Within r²SCAN+U+rVV10, NiBr2 (R-3m) is found to have a net magnetisation M of the isolated layer of 2 μB per formula unit, an overall nucleus-to-nucleus thickness of the 2D sheet of 2.87 angstrom, a layer strain upon isolation from the bulk of 0.0 %, a d_interlayer (bulk) of 6.13 angstrom and a d_min (interlayer, atom to atom) of 3.89 angstrom.
Within HSE06, the Mg interstitial (Mg(i)) in 4H-SiC (remark: further charges may be stable) is found to have a (2+/1+) defect level above the top of the valence band of 2.95 eV, a (2+/1+) defect level below the bottom of the conduction band of 0.19 eV and a (1+/0) defect level below the bottom of the conduction band of 0.05 eV.
Al on Zr's site in Pb3ZrTi2O9 (Pmm2) was studied in r²SCAN with HSE06 band edges (remark: further charges may be stable), where its number of unpaired electrons per defect of charge 0 equals 1 and its number of unpaired electrons per defect of charge -1 equals 0.00.
Within r2SCAN, Bi and Ir on each other's sites in Bi3IrO7 (P-1) (charge: 0) is found to have an antisite pair formation energy (nearby sites) of 1.86 eV.
Ho on Ag's site in Ag3NbS4 (P-43m) was studied in HSE06 (remark: 4f levels left out), where its (2+/1+) defect level above the top of the valence band equals 0.26 eV, its (2+/1+) defect level below the bottom of the conduction band equals 2.30 eV, its (1+/0) defect level above the top of the valence band equals 0.93 eV and its (1+/0) defect level below the bottom of the conduction band equals 1.63 eV.
Within r²SCAN+rVV10 with HSE06 band edges, a Ca-on-Y substitution (Ca(Y)) in Y2Te3 (#166) (at the chemical potential limit most favorable to the defect) is found to have an E_form (E_F at midgap) of 0.86 eV.
Ti6C5O (#12) was studied in r2SCAN, where its V/N equals 10.1 Å^3/atom.
the C20H24N2O14Rb2(010) surface (#2) (H termination above 2 H, from the bulk band edges) was studied in r²SCAN+rVV10, where its E_vac − E_CBM equals 4.32 eV.
Within r²SCAN+rVV10, GeSb (#166) is found to have a calculated fundamental gap including spin–orbit effects of 0.00 eV.
Within r²SCAN with HSE06 band edges, a Sb-on-Ge substitution (Sb(Ge)) in Ca2GeSiN4 (#82) (remark: further charges may be stable) is found to have a (1+/1-) defect level above the top of the valence band of 3.08 eV and a (1+/1-) defect level below the bottom of the conduction band of 1.93 eV.
Within r²SCAN+rVV10, a random alloy of Cd0.35Zn0.65SnAs2 (I-42d) is found to have an E_form of -0.22 eV/atom.
A random alloy of Y0.667In5.333WO12 (R-3) was studied in HSE06, where its calculated fundamental gap including spin–orbit effects equals 3.80 eV, its calculated band gap bowing parameter equals 0.41 eV and its E_g bowing b including spin-orbit effects equals 0.20 eV.